Calculated properties

| Crystal | Functional | Remark | Thermochemical threshold at 0 K [eV] |
|---|---|---|---|
| dissociative (e,2e) reaction of gas-phase IrH(CO)$_{2}$ leading to neutral Ir(CO)$_{2}$ and the H⁺ ion | PBE0-D3(BJ)//ωB97X-D3(BJ) | not checked against measurements; includes a large, rough spin-orbit shift | 16.40 |